Simulation summary

- NbRu₃Co₂Al₄ intermetallic [P4mm]: MACE-MPA-0 (machine-learned potential) polycrystalline shear modulus in the Voigt-Reuss-Hill approximation 98.92 GPa, Young's modulus (Voigt–Reuss–Hill average) 252.5 GPa, c11 309.4 GPa, c12 119.6 GPa, c13 134.0 GPa, c33 301.1 GPa
- Ir₂Bi₂TeS [P2₁]: PET-OMAD-S (machine-learned potential) polycrystalline shear modulus in the Voigt-Reuss-Hill approximation 69.41 GPa, Young's modulus (Voigt–Reuss–Hill average) 176.1 GPa, highest zone-center phonon frequency of the computed cell 297.6 cm^-1, mixing enthalpy with respect to P213 IrBiTe and P213 IrBiS 58.35 meV/atom, ν_VRH 0.268, polycrystalline longitudinal sound velocity 4.194 km s⁻¹
- Ni₂B (nickel boride) [Pnma]: PET-OMat-S (machine-learned potential) polycrystalline shear modulus in the Voigt-Reuss-Hill approximation 72.51 GPa, Young's modulus (Voigt–Reuss–Hill average) 198.5 GPa, ν_VRH 0.369, polycrystalline longitudinal sound velocity 6.598 km s⁻¹, polycrystalline shear wave velocity 3.009 km s⁻¹, Debye temperature (elastic) 488.0 K
- Rh3CoGa4 [P4/mmm]: PET-OMat-S (machine-learned potential) polycrystalline shear modulus in the Voigt-Reuss-Hill approximation 61.03 GPa, Young's modulus (Voigt–Reuss–Hill average) 163.7 GPa, c11 235.5 GPa, c12 140.1 GPa, c13 138.8 GPa, c33 240.0 GPa
- Sr₂CaPbS₄ (strontium calcium lead sulfide) [P2/m]: PBEsol polycrystalline shear modulus in the Voigt-Reuss-Hill approximation 33.96 GPa, Young's modulus (Voigt–Reuss–Hill average) 84.96 GPa, ν_VRH 0.251
- Rb3RhCl6 [P-3m1]: PBEsol polycrystalline shear modulus in the Voigt-Reuss-Hill approximation 6.07 GPa, Young's modulus (Voigt–Reuss–Hill average) 14.90 GPa, c11 18.86 GPa, c12 5.19 GPa, c13 2.58 GPa, c33 23.46 GPa
- Nb₄Mn₆SiGe [P-3m1]: PET-OMat-S (machine-learned potential) polycrystalline shear modulus in the Voigt-Reuss-Hill approximation 79.26 GPa, Young's modulus (Voigt–Reuss–Hill average) 203.7 GPa, highest zone-center phonon frequency of the computed cell 408.7 cm^-1, mixing enthalpy with respect to P63/mmc Nb₂Mn₃Ge and P63/mmc Nb₂Mn₃Si 0.514 meV/atom, ν_VRH 0.285, polycrystalline longitudinal sound velocity 5.686 km s⁻¹
- DyTi2InGa3 [Fmm2]: PET-OMat-S (machine-learned potential) polycrystalline shear modulus in the Voigt-Reuss-Hill approximation 47.42 GPa, Young's modulus (Voigt–Reuss–Hill average) 120.2 GPa, highest zone-center phonon frequency of the computed cell 268.3 cm^-1, mixing enthalpy with respect to I4/mmm DyTi₂Ga₄ and I4/mmm DyTi₂In₄ 22.16 meV/atom, ν_VRH 0.267, polycrystalline longitudinal sound velocity 4.516 km s⁻¹
- Rb2MgMnF6 [P4/mmm]: SevenNet-0+D3(BJ) (machine-learned potential) (remark: not the ground state) polycrystalline shear modulus in the Voigt-Reuss-Hill approximation 33.76 GPa, Young's modulus (Voigt–Reuss–Hill average) 85.64 GPa, c11 107.3 GPa, c12 42.18 GPa, c13 36.83 GPa, c33 108.6 GPa
- SrPt₂In₃ intermetallic [Cmcm]: PET-MAD-S 1.6 (machine-learned potential) polycrystalline shear modulus in the Voigt-Reuss-Hill approximation 30.21 GPa, Young's modulus (Voigt–Reuss–Hill average) 80.81 GPa, ν_VRH 0.338, polycrystalline longitudinal sound velocity 3.500 km s⁻¹, polycrystalline shear wave velocity 1.733 km s⁻¹, Debye temperature (elastic) 204.8 K
- Nb₄Mn₄Ru₄AlGa₃ [P-43m]: MACE-MPA-0 (machine-learned potential) polycrystalline shear modulus in the Voigt-Reuss-Hill approximation 104.3 GPa, Young's modulus (Voigt–Reuss–Hill average) 268.9 GPa, highest zone-center phonon frequency of the computed cell 325.6 cm^-1, mixing enthalpy with respect to F-43m NbMnRuGa and F-43m NbMnRuAl 2.690 meV/atom, ν_VRH 0.288, polycrystalline longitudinal sound velocity 6.309 km s⁻¹
- LaPt2Si2 [Fmmm]: SevenNet-l3i5 (machine-learned potential) polycrystalline shear modulus in the Voigt-Reuss-Hill approximation 35.80 GPa, Young's modulus (Voigt–Reuss–Hill average) 98.47 GPa, c11 181.6 GPa, c12 80.89 GPa, c13 120.1 GPa, c33 197.7 GPa